Computed values

1. silver substituted for one silicon atom 2.6 Å beneath the silicon-terminated (011) surface of RhSi with the MnP-type structure, lattice constants ordered b < a < c: RPBE on rescaled rev-vdW-DF2 geometries (remark: the same calculation in rev-vdW-DF2 missed its lab check on pure metals) substitutional energy of Ag at the Si site (μ_Ag and μ_Si from the pure solids) 3.26 eV, solute segregation energy (zero at the corresponding site 4.2 Å deep, negative where this site is more stable) -0.17 eV
2. the reaction N2H4* → 2 NH2* on Mo(110) precovered with 1.7 (Cp) per nm², 1.75 nm² cell: optB88-vdW//rev-vdW-DF2 (remark: the same calculation in rev-vdW-DF2 missed its lab check on clean surfaces' barriers) activation energy (Ea) relative to the adsorbed reactant state 0.19 eV, reverse barrier height, Eb,rev, from products at infinite separation on the surface 3.02 eV
3. gas-to-solid reaction forming one NiSi2(s) from Ni(CH2CHCH2)2(g) and 2/3 Si3H8(g), with 3 C2H2(g) and 14/3 H2(g) as by-products: RPBE//rev-vdW-DF2 (remark: this method missed its lab check, putting depositions too far uphill) reaction energy (electronic) 4.76 eV, ΔrG at 200 °C, pi = 1 bar for every gas 0.45 eV, ΔrG at 300 °C, pi = 1 bar for every gas -0.30 eV, ΔrG at 400 °C, pi = 1 bar for every gas -1.07 eV
4. Sn cluster with 6 atoms on Ti(0001), most stable of the structures adsorbed flat: DFT-PBEsol (remark: the program warned about an electronic state; the slab's magnetism may be an artefact) minimum intra-cluster Sn-Sn bond length 2.90 Å, shortest bond length to surface Ti 2.66 Å, sum of the Hirshfeld spin moments of the cluster atoms 0.0 μB, cluster–substrate binding energy excluding the relaxation of the detached cluster (positive = bound) 17.02 eV
5. tantalum trialuminide(211) (space group I4/mmm, no. 139), outer planes as cut: Ta/Al/Al/Al at depths of 0.0/0.4/0.8/1.3 Å, axes: 3.8 × 3.8 × 8.6 Å: RPBE//rev-vdW-DF2 (remark: not checked against measurements) surface formation energy (at mid-range chemical potentials) 2.4 J m-2
6. single Li atom on free-standing ML 1H-MoS2 with a pair of nearest-neighbour vacant S columns: HSE06+rVV10 on r2SCAN+rVV10 geometries (remark: the same calculation in r2SCAN+rVV10 missed its lab check) E_bind at the most favourable binding site, free-atom reference, positive when bound 3.19 eV, transition-state energy for penetration relative to the free atom -1.00 eV, energy relative to an adatom on the pristine sheet at its deepest site -1.26 eV, energy at the through-sheet saddle point with respect to an adatom on the defect-free sheet 0.93 eV
7. Ir(111) slab with a p(2×2) array of O adatoms in threefold fcc positions (¼ monolayer), surface Ir atom (bonded to 9 Ir, and to O of the adsorbate; 1.2 Å below the adsorbate-free surface's top heavy atom; one of 2 alike) beside reacted EtCOOH (split into C3H5O (on Ir and O) and OH (on Ir)), coverage = 0.98/nm2: RPBE ΔSCF on r2SCAN+rVV10 geometries (remark: its lab check passed, but had no case like this; other products may be lower) Ir 4f7/2 core-level binding energy relative to EF (calibrated against one experimental peak) 60.76 eV, Ir 4f7/2 binding energy shift relative to the substrate peak -0.05 eV
8. gas-phase CH2BrI fragmenting into CHBrI and atomic hydrogen: r2SCAN-D4//ωB97X-D3(BJ) (remark: not checked against measurements) 0 K bond dissociation energy 3.87 eV
9. gas-phase ion-pair formation e⁻ + Ti(OMe) → Ti⁺ + OCH3⁻ + e⁻: ωB97M-V//ωB97X-D3(BJ) (remark: not checked against measurements; unsure, as CCSD(T) disagrees; a ground state's spin is unsure) minimum energy thermochemically required for the reaction at 0 K 8.94 eV
10. a 6-atom Ti cluster on Cu(111), lowest form found, unreacted with the surface: r2SCAN+rVV10 (remark: this method missed its lab check; a larger cell may hold a lower, longer shape) island binding energy per atom with respect to well-separated adatoms (> 0 if bound) 0.56 eV, energy to remove one atom from the cluster as an isolated adatom 0.77 eV, formation energy per metal atom (reference: bulk metal) 0.91 eV, Eb/n relative to isolated gas-phase atoms (positive = bound) 3.96 eV, fragmentation energy into adsorbed clusters of 4 and 2 atoms 1.22 eV, fragmentation energy into adsorbed clusters of 3 and 3 atoms 0.75 eV
11. AlH(CH3)F* → AlH(CH3)* + F* on Al/Rh-terminated RhAl(110): r2SCAN+rVV10//rev-vdW-DF2 (remark: the same calculation in rev-vdW-DF2 missed its lab check; the saddle has no imaginary mode on a rigid slab) activation energy (Ea) relative to the adsorbed reactant state 1.00 eV, ETS − E(gas-phase reactant) -2.10 eV
12. β-Si3N4(0001) surface with 6.0 OH groups and 6.0 NH groups per nm², etch step (*N)SiF3 + HCl(g) → *NH + SiClF3(g) (HCl breaking the last Si-N back bond; once the site has reacted with 2 HF), lateral cell size: 1.50 nm²: r2SCAN+rVV10 (remark: not checked against measurements; the reference surface relaxed to a lower form; the surface is metastable, as it has a lower form) E_ads of the reactant (negative if bound) -0.45 eV, energy of the separated products relative to the separated reactants -0.18 eV, reaction energy from separated reactants to adsorbed products -0.51 eV, energy required to desorb the volatile reaction product 0.32 eV
13. molybdenum phosphide (space group P-6m2, no. 187), suspended (10-10)-oriented film, 1.12 nm in thickness,, 8-atomic-layer slab, asymmetric termination, ordered N adsorption on the P-terminated top side at a coverage of 9.7 × 10¹⁴ atoms/cm²: DFT-r2SCAN (remark: the adsorbed layer is unstable against desorbing as molecules) relaxed interlayer spacing d_1,2 (layers numbered from the top) 1.034 Å, relaxed interlayer spacing d_2,3 (layers numbered from the top) 1.852 Å, relaxed interlayer spacing d_3,4 (layers numbered from the top) 0.925 Å
14. bare a-HfO2, reaction Hf(NEtMe)4 → Hf(NEtMe)3* + NEtMe* (Hf(NEtMe)4 = tetrakis(ethylmethylamido)hafnium), 1.19 nm² periodic slab, gas held at 10 Pa: transition-state theory on optB88-vdW//r2SCAN+rVV10 (remark: r2SCAN+rVV10 missed its lab check on sticking probabilities; crowded by its periodic images; one patch of a glass that a learned potential made; the adsorbed molecule has a nearly broken bond) log10(net TOF / s⁻¹) at 150 °C, without competing reactions 4.1, log10(net TOF / s⁻¹) at 250 °C, without competing reactions 4.1, log10(net TOF / s⁻¹) at 350 °C, without competing reactions 4.0, log10(net TOF / s⁻¹) at 450 °C, without competing reactions 4.0
15. (101) face of alpha-cristobalite SiO2 carrying 4.9 hydroxyls per square nanometre as single silanols, O atom (in C7H11HfO2; bonded to C and Hf; accepting an H bond from O) of the adsorbed product of the step O-Hf(MeCp)2(OMe)* + H2O → O-Hf(MeCp)(OH)(OMe)* + MeCpH (earlier: Hf(MeCp)2Me(OMe) binds at O-H and loses Me as CH4), coverage = 0.61/nm2: r2SCAN ΔSCF on r2SCAN+rVV10 geometries (remark: not checked against measurements; the product may have lower forms) core-level O 1s binding-energy shift (relative to O bonded to C and Hf in gaseous Hf(MeCp)2Me(OMe)) 0.84 eV, initial-state part of the O 1s shift (relative to O bonded to C and Hf in gaseous Hf(MeCp)2Me(OMe)) 1.30 eV, final-state (screening) part of the O 1s shift (relative to O bonded to C and Hf in gaseous Hf(MeCp)2Me(OMe)) -0.46 eV
16. Si(111) with every top Si atom bearing a single H, etch step (*Si)SiI3 + I(g) → *Si• + SiI4(g) (I• breaking the last Si-Si back bond), in-plane supercell area: 1.15 nm2: r2SCAN+rVV10 (remark: its electronic state is in doubt) Si-I separation at the saddle point (bond formed in the reaction) 2.60 Å, Si–Si distance at the saddle point, bond broken by the reaction 2.69 Å, lower bound on the magnitude of the transition-state imaginary frequency 227 cm⁻¹
17. antipolar orthorhombic (Pbca) ZrO2 with Ce on 12.5% of the cation sites, with the dopants clustered on neighbouring sites, unstrained Zr28Ce4O64 supercell: DFT-PBEsol short lattice constant of the pseudocubic cell 5.080 Å, intermediate pseudocubic lattice parameter 5.124 Å, longest edge of the pseudocubic cell 5.278 Å
18. F monomer on bare GaN(10-10): transition-state theory on PBEsol (remark: the same calculation in r2SCAN+rVV10 missed its lab check on barriers; the prefactor is assumed, and may be tenfold off) per-path rate constant for hopping in the direction with the second-lowest barrier at 25 °C 1.1e-24 s⁻¹, per-path rate constant for hopping in the direction with the second-lowest barrier at 100 °C 3.3e-17 s⁻¹, per-path rate constant for hopping in the direction with the second-lowest barrier at 250 °C 1.2e-08 s⁻¹, per-path rate constant for hopping in the direction with the second-lowest barrier at 400 °C 0.00073 s⁻¹
19. Fe adsorbed on free-standing single-layer 2H-MoS2: dielectric-dependent range-separated hybrid r2SCAN (remark: such values missed their lab check) trap level Et − Ev (+/2+) -0.28 eV, trap depth Ec − Et (+/2+) 3.03 eV, defect level ε(+2/+1) with respect to the vacuum level -6.94 eV, trap level Et − Ev (0/+) 1.77 eV, trap depth Ec − Et (0/+) 0.98 eV, defect level ε(+1/0) with respect to the vacuum level -4.89 eV
20. amorphous mixed oxide of indium, gallium and zinc in the atomic proportions 10:1:1, O atom (bonded to 3 In and 1 Zn; 3.50 Å from the defect) at interstitial H (charge -1; as H on metal; nearest metals In at 1.8 Å, In at 2.7 Å, In at 2.7 Å, In at 3.1 Å and In at 3.1 Å): LAK on r2SCAN geometries (remark: such values missed their lab check; a learned potential made the glass; usually not the lowest form at this charge) ¹⁷O C_Q -2.00 MHz
21. gaseous Nb(SH)2, name: bis(sulfanyl)niobium: ωB97M-V without VV10//ωB97X-D3(BJ) μ_tot 2.68 D
22. bcc Mo(110)/fcc Cu(111) interface with 7.8 N atoms/nm², sequence from the lowest layer up, 11:14 near-coincidence of surface cells, strains within 1.7%, 4° rotation between one crystal's close-packed rows and the next's: DFT-r2SCAN (remark: an idealized interface) mean net Bader charge on interlayer N -1.45 e, shortest nitrogen-copper distance 1.98 Å, shortest nitrogen-molybdenum distance 1.95 Å
23. COOH(ads) → CO2(ads) + H(ads) on the Ru(10-11) surface: harmonic transition-state theory on rev-vdW-DF2 (remark: this method missed its lab check on barriers) log10 of the forward rate constant in s⁻¹ at 200 °C 6.6, log10 of the forward rate constant in s⁻¹ at 300 °C 7.8, log10 of the forward rate constant in s⁻¹ at 400 °C 8.6, log10 of the reverse rate constant in s⁻¹ at 300 °C, per site at unit coverages 4.1
24. the reaction Ta(N(CH3)2)5(g) + 4 SiH3Cl(g) → TaSi2(s) + 2 SiH2Cl2(g) + 5 CH3NCH2(g) + 13/2 H2(g): ωB97M-V with measured sublimation enthalpies and rev-vdW-DF2's formation energy of the solid (remark: this method missed its lab check) ΔH_rxn(298 K) 4.23 eV
25. aqueous cleavage of the Si-Si bond of Si(OH)-Si at a corner of a ten-atom cage cut from silicon and capped with H, as on a (111) face (a cluster model of silicon) by water, competing direct path, no adduct formed, not the lowest path found, 3 extra explicit waters, pure water: r2SCAN-D4/SMD//B3LYP-D4 (remark: this method missed its lab check) Gibbs free energy barrier at 25 °C (largest rise from the reactants or any preceding minimum) 92.6 kJ mol⁻¹
26. the gas-phase dissociative electron attachment e⁻ + Zr(SH)4 → Zr(SH)3 + SH⁻: B2GP-PLYP-D3(BJ)//ωB97X-D3(BJ) (remark: not checked against measurements) minimum energy thermochemically required for the reaction at 0 K 1.74 eV
27. a free-standing (110) film of 8 cation layers cut from monoclinic (P21/c) Hf0.5Zr0.5O2, Hf and Zr in alternate planes, bare: r2SCAN+rVV10 (remark: not checked against measurements) average nearest-neighbour bond length in cation plane 7 starting from the higher-vacuum-level face 2.129 Å, average nearest-neighbour bond length in cation plane 8 starting from the higher-vacuum-level face 2.072 Å
28. gaseous OEt⁺, singlet, rearranged, cation of: ethoxyl radical: ωB97X-D3(BJ) net atomic charge of oxygen in the Hirshfeld scheme 0.00 e
29. gas-phase reaction SiCl3(OPh) → SiCl3 + OPh: ωB97M(2)//PBE0-D3(BJ) (remark: not checked against measurements) BDE at 298 K 418.0 kJ mol⁻¹
30. EtCpH on Rh(111), EtCpH: 1-ethylcyclopentadiene: detailed balance with unit sticking on rev-vdW-DF2 (remark: this method missed its lab check on binding energies) log10 of the rate constant for desorption in s⁻¹ at 200 °C -7.0, log10 of the rate constant for desorption in s⁻¹ at 300 °C -2.5, log10 of the rate constant for desorption in s⁻¹ at 400 °C 0.7
31. SiO2 on the polar faces of 4H-SiC, O atom (bonded to 2 Si at 1.62 Å with an angle of 166°; 2.3 Å from the defect's centre; 1.8 Å into the amorphous SiO2 from the interface at the C face (000-1) of 4H-SiC) at interstitial H (charge 0; spin moment 1 μB; 0.3 Å into the amorphous SiO2 from the interface at the C face (000-1) of 4H-SiC) in a stack: PBEsol ΔSCF on HSE06 geometries (remark: atoms' shifts narrowly missed their lab check; one small model of the interface; the mean of any spin-split line) ΔBE(O 1s) vs. the interior mean of defect-free amorphous SiO2 -0.35 eV
32. clean TiN (100) facet, reaction [C5H7O2]* + RuCp2 → C5H5* + [C5H7O2]Ru(C5H5)* (RuCp2 = bis(cyclopentadienyl)ruthenium) at a full inhibitor layer of acetylacetone (enol) (bound by Hacac → C5H7O2* + ½ H2; 3.4 per nm²), 1.78 nm² periodic slab model: rev-vdW-DF2//r2SCAN+rVV10 (remark: not checked against measurements; from a constrained structure, not a true saddle) ΔE‡ relative to the separated reactants 5.67 eV, energy barrier with respect to the adsorbed state 6.18 eV